[r²SCAN-D4//PBE0-D3(BJ)] gas-phase reaction Si(NMe2)2 → Si(NMe2) + NMe2 (remark: not checked against measurements): bond dissociation enthalpy at 298 K = 319.8 kJ/mol
[PBEsol ΔSCF on r²SCAN+rVV10 geometries] O(2×1)/Mo(110) with threefold-hollow adsorption at θ_O = 0.5, C atom (bonded to 3 H and C) of intact adsorbed butanal, adsorbed at an areal density of 0.89/nm² (remark: its lab check passed, but had no case like this; the hole is probably overscreened in this small cell): core-level C 1s binding energy (from the Fermi level, calibrated to one measured line) = 284.66 eV
[r²SCAN with HSE06 band edges] sinoite (Si₂ON₂), Ir on the Si site (Ir_Si) (remark: such peaks were too low in GaN): emission peak if radiative (hole capture at charge -1) = 2.54 eV
[DFT (PBEsol)] intermetallic MoNi₄ (space group No. 87), r²SCAN geometry: mean Fermi velocity = 2.27 ×10⁵ m/s
[harmonic transition-state theory on rev-vdW-DF2] bond scission of adsorbed PF₃ that gives PF₂* and F* on rhodium (211) (remark: this method missed its lab check on barriers): log10 of the forward rate constant in s⁻¹ (200 °C) = 5.9, log10 of the forward rate constant in s⁻¹ (300 °C) = 7.0, log10 of the forward rate constant in s⁻¹ (400 °C) = 7.9, log10 of the backward rate constant in s⁻¹ (300 °C, per site at unit coverages) = 5.7, log10 of the reaction probability per collision from the gas (300 °C) = 0.0
[transition-state theory on r²SCAN+rVV10] amorphous TiO2 with 4.1 OH per nm², MoOCl4 adsorbed, 1.46 nm² cell (remark: not checked against measurements; one patch of a glass that a learned potential made): Arrhenius activation energy of molecular desorption (250 °C) = 1.13 eV, log10 of the prefactor of molecular desorption in s⁻¹ (250 °C) = 17.9, log10 of the rate constant of molecular desorption in s⁻¹ (150 °C) = 4.4, log10 of the rate constant of molecular desorption in s⁻¹ (250 °C) = 7.0, log10 of the rate constant of molecular desorption in s⁻¹ (350 °C) = 8.7, log10 of the rate constant of molecular desorption in s⁻¹ (450 °C) = 9.9
[r2SCAN meta-GGA] amorphous indium-gallium oxide (3:1 In:Ga), In atom (neighbours O at 2.07, 2.13, 2.15, 2.21, 2.27 and 2.43 Å; nearest metal Ga at 2.94 Å; 4.46 Å from the defect) at an O vacancy holding one H (charge 0; as H on metal; the missing O was bonded to 2 In and 1 Ga; nearest metals In at 2.0 Å, In at 2.1 Å, In at 3.4 Å, In at 3.5 Å and In at 3.7 Å) (remark: not checked against measurements; a learned potential made the glass; this method's Ga and In couplings were 30 to 70% too small in two measured radicals; the isotropic part lacks core polarization; this form is never the stable one in HSE06): isotropic ¹¹⁵In hyperfine coupling = 45.1 MHz, principal ¹¹⁵In hyperfine value (smallest in size) = 43.4 MHz, principal ¹¹⁵In hyperfine value (middle in size) = 44.0 MHz, principal ¹¹⁵In hyperfine value (largest in size) = 47.9 MHz
[LAK on r²SCAN geometries] amorphous InGaZnO4, Zn atom (with a share of the trapped electrons; neighbours O at 1.98, 1.99 and 2.17 Å; nearest metal In at 2.57 Å; 1.68 Å from the defect) at an O vacancy (charge 0; the missing O was bonded to 3 In and 1 Zn; nearest metals In at 1.7 Å, Zn at 1.7 Å, In at 2.3 Å, In at 2.6 Å and Ga at 3.6 Å) (remark: such values missed their lab check; a learned potential made the glass): quadrupole coupling C_Q of ⁶⁷Zn = 23.5 MHz, field-gradient asymmetry η = 0.18
[HSE06 hybrid DFT] 4H-SiC (space group P63mc), interstitial Fe, 4H polytype, charge 0, spin 1, about C3v symmetry, nucleus: Si with 4 C at 1.84 to 1.88 Å, 3.67 Å from the atom with the most spin (remark: the isotropic part lacks core polarization): isotropic ²⁹Si hyperfine coupling a = 7.96 MHz, axial ²⁹Si hyperfine coupling b (A∥ = a + 2b) = -0.09 MHz
[r²SCAN + dilute-defect thermodynamics] intermetallic Cu₂Al₃ (space group No. 164), vacant Cu site (Va_Cu) (remark: not checked against measurements): effective formation energy at low temperature (stoichiometric crystal) = 0.30 eV
[r2SCAN meta-GGA] InN (indium nitride) (space group No. 186), slip by 1/3[1-100] on the (0001) plane, glide set, p = 10×10²⁰ cm⁻³: slip vector length = 2.048 Å
[HSE06 hybrid DFT] diamond cubic Si (space group Fd-3m), Al on Si's site next to a vacancy of Si, net spin 0 μB at charge +1 and 1 μB at charge 0: transition level above valence band (+1/0) = 0.22 eV, transition level below conduction band (+1/0) = 0.91 eV
[LAK with a full core hole on r²SCAN geometries] amorphous mixed oxide of indium, gallium and zinc in the atomic proportions 1:3:2, O atom (neighbours Ga at 1.85 Å (which has 4 O), Ga at 1.85 Å (4 O), Zn at 2.06 Å (4 O)), melt-quench model no. 4, without defects, 1 eV smearing, energy calibration from the experimental ZnO peak position (remark: not checked against measurements; a learned potential made the glass): peak cross-section of the O K-edge absorption (1st of 3 peaks) = 1.02 Mb, peak cross-section of the O K-edge absorption (2nd of 3 peaks) = 1.02 Mb, peak cross-section of the O K-edge absorption (3rd of 3 peaks) = 0.37 Mb
[one-shot HSE06 on r²SCAN+rVV10 orbitals and geometries] a free-standing (-111) film of 5 cation layers cut from monoclinic (P21/c) ZrO2, with 1 × (O added as a peroxide) on each face per 44 Å² cell (remark: this method missed its lab check; the k-mesh can miss a band edge): ionisation energy (from the bulk band edge, mean of both faces) = 8.10 eV
[HSE06 ΔSCF] SiO₂/Si(110), O atom (bonded to 2 Si at 1.58 to 1.66 Å with an angle of 137°; 1.6 Å from the defect's centre; 1.8 Å into the amorphous SiO2 from the interface) at a Si dangling bond (backed by two O and one Si) (charge +1; 1.0 Å into the amorphous SiO2 from the interface) in a stack (remark: atoms' shifts narrowly missed their lab check; one small model of the interface): core-level O 1s binding-energy shift (relative to the same atom without the defect) = 1.33 eV
[CCSD(T)//PBE0-D3(BJ)] gas-phase reaction NH2I → NH2 + I (remark: not checked against measurements): bond dissociation enthalpy at 298 K = 178.7 kJ/mol